Computed values

α-quartz SiO2(10-10) with 7.6 vicinal silanols per nm², etch step (*O)3Si(OH) + HF(g) + HF(g) → (*O)2SiF(OH) + *OH + HF(g) (HF breaking the Si-O back bond, with a second HF as the proton's relay), 1.31 nm² cell
functional: HSE06-D3(BJ)//r2SCAN+rVV10 with a CCSD(T) cluster correction
remark: r2SCAN+rVV10 missed its lab check on barriers
activation barrier (from the adsorbed state): 2.12 eV
transition-state energy (relative to the separated reactants): 1.07 eV
reverse barrier (from an intermediate): 0.42 eV